First-principles data

Task: estimate the RPBE ΔSCF on r2SCAN+rVV10 geometries result for an O atom (bonded to C, and to Ru of the surface; accepting an H bond from O) of intact adsorbed acetylacetone (enol) on bare Ru(0001) (coverage 0.99 per nm²) (remark: not checked against measurements).
Answer: core-level O 1s binding-energy shift (relative to O bonded to C in gaseous Hacac, after adding the adsorbate-free surface's work function) -1.15 eV

Task: estimate the r2SCAN on r2SCAN+rVV10 geometries result for a free-standing (101) slab of tetragonal (P42/nmc) HfO2 with 5 cation layers (top and bottom surfaces each with 2 O swapped for as many NH per 45 Å², Miller indices of the 3.6 × 3.6 × 5.2 Å cell) (remark: not checked against measurements; it may have no barrier to the lower form; only metastable).
Answer: surface formation energy (mean of both faces, relative to the crystal and free NH3 and H2O at 0 K) 2.02 J m-2, E_rel w.r.t. bulk monoclinic P21/c, NH3(g) and H2O(g) at 0 K 712.4 meV per cation and total-energy change per substitution of NH for O on the bare film, with uptake of NH3 and release of H2O (negative when energetically favoured) 0.989 eV

Task: estimate the HSE06 + Boltzmann transport with a constant mean free path result for Laves phase CsBi2 (Fd-3m) (r2SCAN structure) (remark: not checked against measurements; without dispersion, so weakly bound layers or chains may lie too far apart).
Answer: transverse orbital magnetoresistance Δρ/ρ at Bλ = 100 T nm (averaged over three axes) 3.6 %, transverse orbital magnetoresistance Δρ/ρ at Bλ = 1000 T nm (averaged over three axes) 75 %, longitudinal orbital MR (three-axis average, field × mean free path = 100 T nm) 2.5 % and longitudinal orbital MR (three-axis average, field × mean free path = 1000 T nm) 48 %

Task: estimate the HSE06 + transition-state theory with r2SCAN prefactors result for V_O in a-Ga2O3 (mean across sites) (remark: a learned potential made the glass; not checked against measurements).
Answer: log₁₀ Γv (Γv in s⁻¹), minimum-barrier vacancy hop, charge +2, T = 100 °C 5.0, log₁₀ Γv (Γv in s⁻¹), minimum-barrier vacancy hop, charge +2, T = 250 °C 7.3 and log₁₀ Γv (Γv in s⁻¹), minimum-barrier vacancy hop, charge +2, T = 400 °C 8.5

Task: estimate the transition-state theory on rev-vdW-DF2//r2SCAN+rVV10 result for the reaction aniline → NHPh* + H* (by N-H scission, opening one of the surface's Si-Si bonds) on Cl-passivated Si(100)-2×1 with each dimer atom bonded to one Cl (1.18 nm² slab cell, gas phase at 10 Pa) (remark: this method missed its lab check on sticking probabilities; the product can fall back, so it assumes a further step that takes 1 s; with estimated vibrations).
Answer: log10(net TOF / s⁻¹) at 150 °C, without competing reactions -16.5, log10(net TOF / s⁻¹) at 250 °C, without competing reactions -16.0, log10(net TOF / s⁻¹) at 350 °C, without competing reactions -15.7 and log10(net TOF / s⁻¹) at 450 °C, without competing reactions -15.5

Q: What does HSE06 on r2SCAN geometries give for an In atom (bonded to 5 O; 3.62 Å from the defect) at interstitial H (charge -1; as H on metal; nearest metals In at 1.8 Å, In at 2.5 Å, In at 2.9 Å, In at 3.2 Å and Zn at 3.3 Å) in amorphous multicomponent oxide with In, Ga and Zn cations in a mole ratio of 2:1:3 (remark: such values missed their lab check, which had only other elements; a learned potential made the glass; usually not the lowest form at this charge)?
A: The ¹¹⁵In nuclear quadrupole coupling constant (C_Q) is -240 MHz.

Task: estimate the PBEsol ΔSCF on HSE06 geometries result for a Hf atom (bonded to 5 O at 2.02 to 2.42 Å and 1 N at 2.16 Å; bonded to the added N; 0.3 Å into the amorphous HfO2 from the interface) at an O vacancy with added NH (charge 0; 1.2 Å into the amorphous InGaZn4O7 from the interface) in a stack of bilayer of a-HfO2 on top of a-InGaZn4O7 (remark: atoms' shifts narrowly missed their lab check; one small model of the interface; the frozen core made Hf's shifts 21% too large in test molecules).
Answer: EB − ⟨EB⟩ for Hf 4f (average taken inside the amorphous HfO2 without the defect) -0.08 eV, hafnium 4f chemical shift excluding final-state screening, referred to the average photoemission line inside the amorphous HfO2 film without the defect -0.01 eV and core-hole screening part of the hafnium 4f XPS peak shift from the mean position inside the defect-free amorphous HfO2 layer -0.07 eV

Task: estimate the LAK on r2SCAN+rVV10 geometries result for As-doped 2H-MoS2 (P63/mmc) with 2.08% of S sites substituted (7.7×10²⁰ cm⁻³) (bulk layered compound, periodic impurities in the neutral charge state, lattice vectors from r2SCAN+rVV10 before doping, SOC off) (remark: not checked against measurements).
Answer: energy shift of the top of the valence band on doping, with the cores of the host atoms lined up 0.083 eV, band-unfolding weight of the VBM state 96 %, percentage contribution of arsenic to the valence band maximum (VBM) 2.1 %, ΔE_CBM (doped minus undoped, host cores aligned) 0.019 eV, spectral weight retained by the conduction band edge 97 % and arsenic character of the conduction band edge 0.1 %

Q: What does RPBE give for Ag at the Σ9 (111)/(-1-15)[1-10] asymmetric tilt grain boundary in fcc Cu (1.0 solute atoms per nm²) (remark: the same calculation in r2SCAN missed its lab check; a lower structure may exist)?
A: The impurity segregation energy at its preferred segregation site, relative to its preferred site in bulk copper (negative if bound) is -0.37 eV.

Q: What does harmonic transition-state theory on RPBE//rev-vdW-DF2 give for the reaction Ru(PF3)3* → Ru(PF3)2* + PF3* on Ru/Si-terminated CsCl-type RuSi(110)?
A: The log10(k1/s⁻¹), forward step, T = 200 °C is 1.5, the log10(k1/s⁻¹), forward step, T = 300 °C is 3.4, the log10(k1/s⁻¹), forward step, T = 400 °C is 4.8 and the log10 of the reverse rate coefficient in s⁻¹ per surface site at 300 °C, for unit coverages of the reacting species is 3.6.

Q: What does rev-vdW-DF2 give for the reaction CHCCC* → CCC* + CH* on Al-terminated θ-CuAl2(001) (remark: not checked against measurements; the surface itself rearranges)?
A: The ΔE_rxn (species adsorbed separately) is 0.15 eV.

Task: estimate the r2SCAN result for the 30° 1/3⟨1-100⟩ partial dislocation on the basal plane in GaN (No. 186) (Burgers vector 1/3⟨1-100⟩, line along ⟨11-20⟩, glide plane (0001), core structure: Ga core: glide set, with its core atoms paired along the line; N core: glide set, unreconstructed, dipole array with cores 15 Å apart) (remark: not checked against measurements; the cell has little or no gap, so it may not be converged).
Answer: shortest Ga-N bond length at the N core 1.86 Å and max. Ga-N bond length, N core 2.01 Å